Simulation summary

Crystal & Symmetry & System & Theory & Remark & Result \\
\hline
Ni$_5$Ge$_3$ & C2/c, no. 15 & species: O2 & r2SCAN meta-GGA & - & exothermicity of the O$_2$ uptake reaction 5.06 eV per molecule; first-step O$_2$ uptake by mass 8.3 % \\
Sc3AlB & Pm-3m & - & r2SCAN meta-GGA & - & E$_f$ -0.34 eV atom⁻¹ \\
GdMnO3 & Pnma & - & r2SCAN+U+rVV10 & - & minimum energy separation to the next conduction band for states near the CBM 0.72 eV; effective electron mass m$_n$* in the direction of lowest mass 0.60 mₑ; largest principal value of the conduction-band effective mass tensor 6.00 mₑ; splitting between the spin-up and spin-down conduction band minima 1.91 eV; CB to CB+1 separation ΔE at the CBM k-point 1.36 eV; minimum splitting between the top two valence bands near the VBM 0.57 eV \\
Sc3SbTe2 & Immm & interstitial Be & r2SCAN+rVV10 & - & binding energy of a single interstitial Be atom -2.01 eV; change in cell volume induced by one extra beryllium atom 9.0 Å3; net cell magnetic moment change ΔM for one added Be atom 0.00 Bohr magnetons \\
La2TiO5 & Pnma & (210) surface & r2SCAN meta-GGA & - & surface formation energy 0.66 J/m² \\
LiAgGa & P63/mmc & - & r2SCAN meta-GGA & - & average volume per atom 16.4 Å3/atom \\
tetragonal BaO$_2$(110) slab & - & - & the study of adsorption in HSE06 (starting from r2SCAN's structures) & - & adsorption energy E$_{ads}$ of F at the HSE06 level 0.547 eV \\
Sn$_2$O$_3$ & R$\bar{3}$, no. 148 & - & r2SCAN meta-GGA & - & total magnetic moment per atom 0.00 μB/atom \\
YHfN$_2$ & R$\bar{3}$m, no. 166 & - & r2SCAN meta-GGA & - & ρ 9.52 g/cc; ΔE vs. competing phases -17 meV per atom; E$_{coh}$ 6.99 eV atom⁻¹; density of states at the Fermi energy 0.21 per eV per atom \\
Mn$_2$Ti$_3$O$_8$ & C2/m, no. 12 & - & r2SCAN+U+rVV10 & - & B$_0$ 160 GPa \\
PdSnSe$_2$(101) slab & Pmn2$_1$, no. 31 & - & RPBE & relaxed again to a volume 8% larger than its try's & *CO adsorption energy ΔE from RPBE -0.26 eV; *COOH adsorption energy ΔE from RPBE 0.15 eV; difference in adsorption energies ΔΔE_ads(CO − COOH) at the RPBE level -0.41 eV \\
chalcopyrite AgInS2 & I-42d & V on In's site & the study of a defect (r2SCAN, along one configuration coordinate) & - & FWHM of the defect emission band at room temperature 0.29 eV; Huang-Rhys factor of the defect 6.6 \\
Rb$_2$SeCl$_4$ & I4/mmm, no. 139 & - & DD-r2SCANH with spin-orbit coupling & - & difference between the lowest direct and fundamental band gaps (E$_{dir}$ − E$_g$) in DD-r2SCANH 0.05 eV \\
Y$_2$MoO$_6$ & P2$_1$2$_1$2$_1$, no. 19 & - & r2SCAN meta-GGA & - & calculated band gap E$_g$ 2.87 eV \\
CuMg2AlSe4 & I-4 & - & r2SCAN+rVV10 & - & calculated band gap E$_g$ 1.98 eV \\
LaIr$_3$Ga$_2$(21$\bar{3}$1) slab & P6/mmm, no. 191 & - & r2SCAN meta-GGA & - & surface formation energy 1.71 J/m² \\